First-principles data

double perovskite MgLa2GeO6, Au_Mg defect, substitution level 1/7; PBEsol+SOC; net spin moment of the cell: 0.953 μB; largest spin moment on one atom: 0.464 μB; largest orbital moment on one atom, in size: 0.307 μB
BaLa2PdO5 (space group P4/mbm), Fe_Pd defect, substitution level 1/4; r²SCAN; net spin moment of the cell: 4 μB; largest spin moment on one atom: 3.440 μB
InAl4P5 (space group I-4m2), neutral P vacancy (site 2 of 3), 50-atom cell; PBEsol; net spin moment of the cell: 1 μB; largest spin moment on one atom: 0.058 μB
Rb2CuAuCl6 (space group I4/mmm), Cl_Au^{0} defect, 40-atom simulation cell; LDA (remark: doubtful: the moment doesn't fit the electron count, so bands are partly filled on this k-mesh); net spin moment of the cell: 0.504 μB; largest spin moment on one atom: 0.103 μB
RbHgGaF6 (space group P312), neutral F vacancy, 27-atom cell; PBEsol; net spin moment of the cell: 1 μB; largest spin moment on one atom: 0.279 μB
TaMnGa2 (space group P4/mmm), V_Ga^{0} defect, 32-atom simulation cell; r²SCAN (remark: doubtful); net spin moment of the cell: 26.87 μB
Mg3Cd2HgTe6 (space group P3m1), Li_Hg defect, substitution level 1/4; PBEsol (remark: doubtful); net spin moment of the cell: 0.488 μB; largest spin moment on one atom: 0.059 μB
pyrite PtN2, vanadium on the platinum site, substitution level 1/8; LDA (remark: doubtful: the moment doesn't fit the electron count, so bands are partly filled on this k-mesh); net spin moment of the cell: 1.265 μB; largest spin moment on one atom: 1.325 μB
LiCuAl2Se4 (space group I-4), neutral Li vacancy, 64-atom cell; DD-RSH-CAM (remark: doubtful); net spin moment of the cell: 1 μB
monoclinic Cu2SiS3, vanadium on the silicon site, with 25% vanadium; PBEsol+SOC; net spin moment of the cell: 1.005 μB; largest spin moment on one atom: 1.083 μB; largest orbital moment on one atom, in size: 0.016 μB
NiSiO3 (space group C2/c), V_O^{0} defect (site 1 of 3), 40-atom simulation cell; PBEsol; net spin moment of the cell: 14 μB; largest spin moment on one atom: 1.607 μB
HgZn6S5Se2 (space group Cm), N_S defect (site 1 of 5), substitution level 1/15; r²SCAN+D4 (remark: doubtful); net spin moment of the cell: 0.234 μB; largest spin moment on one atom: 0.054 μB